Simulation summary

GGA-PBEsol gives YAlO3 in I4/mcm, tetragonal an electron effective mass of 0.62 m_e.